Simulation summary

At the rev-vdW-DF2 level, the band of the O-H stretch of weakly hydrogen-bonded OH bonded to Si (the lower in wavenumber of 2 such; one mode per cell) at the reacting site after the step Hf-O-H* + ZrCl4 → Hf-O-ZrCl3* + HCl (earlier: HfCl4 binds at O-H and loses Cl as HCl, then H2O replaces the grafted group's Cl with OH, releasing HCl (three times)) on low-cristobalite SiO$_{2}$(101) (single-silanol coverage: 4.9 nm⁻²) (1.6 nm² supercell) (remark: not checked against measurements; the product may have lower forms) shows an integrated IR absorption intensity per cell, polarised along the surface normal of 180 km/mol.
According to r2SCAN+rVV10, the band of the antisymmetric stretch of H bonded to two Si (one mode per cell) at the reacting site after the step Si2H6(g) → Si2H5* + H* (at the two atoms of one dimer (bare Si and bare Si)) on clean Si(001)-2×1 (2.4 nm² cell) (remark: not checked against measurements; this method's intensities are noisy on Si and Ge, and weak ones by twofold or more; the product may have lower forms) has an integrated IR absorption intensity per cell, polarised along the surface normal of 110 km/mol.